Simulation summary

tetragonal Ti2RuMo in P4/mmm, No. 123 / PBEsol / elastic stiffness coefficient c13 136.8 GPa / elastic stiffness coefficient c33 341.6 GPa / elastic stiffness coefficient c44 75.27 GPa / isotropic Poisson ratio (VRH) 0.327 / longitudinal wave velocity of the polycrystalline aggregate 6.210 km s⁻¹ / shear sound speed (polycrystalline) 3.150 km s⁻¹